According to PET-OMAD-S (machine-learned potential), Lu3Ru2Al (P4/mmm) has a B0 of 102 GPa.
According to hybrid DFT (HSE06), PdPbF6 (palladium lead fluoride) (R-3m) has a volume per atom of 14 Å³/atom.
According to WC, elpasolite Cs2NaYBr6 (Fm-3m) has a computed bandgap of 4.2 eV.
At the OFR2 level, RbYbSe2 (rubidium ytterbium selenide) (R-3m) (+1% (0001) biaxial strain) shows a volume per atom of 29 Å³/atom.